{"compound": "CaZrC4", "space_group": "P-1", "system": "+3.6% biaxial (001) strain at constant perpendicular cell length", "method": "MACE-MPA-0 (machine-learned potential)", "E_strained − E_unstrained [meV atom⁻¹]": 23.60, "mean in-plane stress (negative in compression) [GPa]": 7.139}
{"compound": "Sc2InAlN4", "space_group": "I-4m2", "system": "-0.8% biaxial strain parallel to (100)", "method": "PET-MAD-S 1.6 (machine-learned potential)", "E_strained − E_unstrained [meV atom⁻¹]": 1.954, "mean in-plane stress (negative in compression) [GPa]": -3.613}